{"formula": "Na3InZrSiO4(PO4)2", "sg": "Cc", "xc": "r2SCAN meta-GGA", "K0 [GPa]": 88}